DFT results

[revPBE] CrWMo2As4I4, free-standing 2D crystal (remark: doubtful: it includes the strain energy of another functional's geometry): mixing enthalpy ΔH_mix with respect to WMoAs2I2 and CrMoAs2I2 in the same 2D structure = 59.35 meV/atom